Calculated properties

Ta2NbHfO8 (Pmmm); SevenNet-0 (machine-learned potential); formation energy: -2.80 eV per atom
Y3Se2 (R-3c); PET-OMat-S (machine-learned potential); formation energy: -1.32 eV per atom
Ti3V2Al (Cmmm); HSE (remark: doubtful: it relaxed to a cell whose proportions differ from the given one's by over 8%); formation energy: -0.08 eV per atom
Ag2ZnSiTe4 (I-4); HSE; formation energy: -0.30 eV per atom
Pt2PdCu3 (P4/mmm); r²SCAN; formation energy: -0.14 eV per atom
K2TiBrCl5 (I4mm); r²SCAN; formation energy: -2.02 eV per atom
BaO (P63/mmc); rVV10 (remark: doubtful: it includes the strain energy of another functional's geometry); formation energy: -2.73 eV per atom; vs experiment: BaO (Fm-3m): formation enthalpy = -553.5 kJ/mol
BaCuAgO2 (C2/c); r²SCAN+rVV10 (remark: doubtful: it includes the strain energy of another functional's geometry); formation energy: -1.46 eV per atom
CrRh8 (I4/mmm); r²SCAN; formation energy: -0.03 eV per atom
Cd4HgSeTe4 (P1); DFT-LDA (remark: doubtful: it includes the strain energy of another functional's geometry); formation energy: -0.32 eV per atom
LiAg3Pb4Te4F4 (I-42m); r²SCAN; formation energy: -1.21 eV per atom
MgCd2Cl6 (C2/m), sheet, 1 layer; SevenNet-l3i5+D3(BJ) (machine-learned potential); formation energy: -1.41 eV per atom
BaCaMg2Bi4 (Imma); optPBE-vdW; formation energy: -0.61 eV per atom
Zr6RuIn2 (P-62m); PET-MAD-S 1.6 (machine-learned potential); formation energy: -0.38 eV per atom
MgSc3Au2 (P4/mmm); r²SCAN; formation energy: -0.61 eV per atom
LaYO2Te (I4mm); r²SCAN+rVV10; formation energy: -3.31 eV per atom